AM05+U run on Cd5MgS3Te3 [Cm] finished: CBM effective mass = 0.10 m₀
GGA-PBEsol run on monoclinic NbAlSc2O7 [C2/m, No. 12], C2/m configuration, 100% heteroatomic pairs finished: CBM effective mass = 1.91 m₀
LDA run on orthorhombic NbScO4 [Cmmm, No. 65] finished: CBM effective mass = 0.83 m₀
rev-vdW-DF2 run on orthorhombic NbAlF8 [Amm2, No. 38] (remark: doubtful) finished: CBM effective mass = 8.54 m₀
r2SCAN+D3(BJ) run on N [P42/mnm], at 4 GPa finished: CBM effective mass = 0.89 m₀
HSE run on tetragonal K2TeBr6 [I4/m, No. 87] finished: CBM effective mass = 0.65 m₀
GGA-PBEsol run on scheelite NbLaO4 finished: CBM effective mass = 2.22 m₀
r2SCAN+rVV10 run on HP1-SiS2 [P21/c], +2.4% shear strain between [010] and [100] finished: CBM effective mass = 0.65 m₀
r2SCAN+D3(BJ) run on triclinic C4H4N2O3 [P-1, No. 2], at 3 gigapascals finished: CBM effective mass = 1.82 m₀
r2SCAN+SOC run on rhombohedral Zn4Mg3Se7 [R3m, No. 160] finished: CBM effective mass = 0.16 m₀
r2SCAN+D3(BJ)-ATM run on triclinic C9H4Cl3IO [P-1, No. 2], at 3 gigapascals (remark: doubtful) finished: CBM effective mass = 1.92 m₀
MS-B86bl run on rhombohedral AlScLi2O4 [R-3m, No. 166] finished: CBM effective mass = 0.58 m₀
r²SCAN run on rhombohedral Al3Ga3InSb7 [R3m, No. 160] finished: CBM effective mass = 0.05 m₀
r2SCAN+D3(BJ) run on triclinic Na2H16SO12 [P-1, No. 2], biaxial ε_∥ = +2.25%, (001) plane finished: CBM effective mass = 0.52 m₀
r2SCAN+D4 run on cubic CO2 [Pa-3, No. 205], at 4 gigapascals finished: CBM effective mass = 0.80 m₀
r²SCAN run on trigonal SnHf3S5Se3 [P3m1, No. 156] finished: CBM effective mass = 0.53 m₀
optPBE-vdW run on Na2PtS2 [Immm], -1.6% uniaxial strain along [010] (remark: doubtful) finished: CBM effective mass = 0.42 m₀
r²SCAN run on Ca3SrTa2O9 [P-3m1] finished: CBM effective mass = 0.65 m₀
rVV10 run on triclinic C12H12N2Po2 [P-1, No. 2] finished: CBM effective mass = 0.43 m₀
GGA-PBEsol run on monoclinic Ca4Zn2As2BiSb [Cm, No. 8] (remark: doubtful) finished: CBM effective mass = 0.09 m₀
HSE run on trigonal BiSrCsBr6 [P-31c, No. 163] finished: CBM effective mass = 2.43 m₀
r²SCAN run on Cd2ZnGe2O7 [P-421m] finished: CBM effective mass = 0.26 m₀
GGA-PBEsol run on rhombohedral GeMg3O4 [R-3m, No. 166] finished: CBM effective mass = 0.99 m₀
LDA run on CsCl-type BaO [Pm-3m] finished: CBM effective mass = 0.43 m₀; vs measured: BaO (phase not stated): electron mass 0.86 m_e (500 to 700 K, polaron, Hall mobility)